Calculated properties

formula, symmetry, system, theory, remark, ¹³C Fermi contact term a [MHz], b(¹³C) (where A∥ = a + 2b) [MHz], integrated spin magnetization in the atom's Voronoi volume [electrons]
4H-silicon carbide, P6₃mc, "iron-on-silicon substitution, 4H polytype, charge -2, spin 2, on the hexagonal site of Si, about Cs symmetry, nucleus: C with 3 Si at 1.81 to 1.82 Å and 1 Fe at 2.05 Å, 2.05 Å from the atom with the most spin", PBEsol on HSE06 geometries, sensitive to the k-mesh, -0.36, 1.81, 0.087